## MgIrGe(1 0 0) slab (space group P4/nmm), slab thickness = 12.2 Å
r2SCAN meta-GGA results
vacuum work function: 4.32 eV

## Ni3Au2Zn3 (space group P-4m2), Li substituting for Au (next to 4 Ni and 8 Zn), 12.5% Li
r2SCAN meta-GGA results
a-axis length: 3.723 angstrom
c lattice constant: 7.565 angstrom
average distance from the impurity site to the 12 nearest atoms: 2.632 angstrom
lattice volume change on a per-atom basis: -1.149 %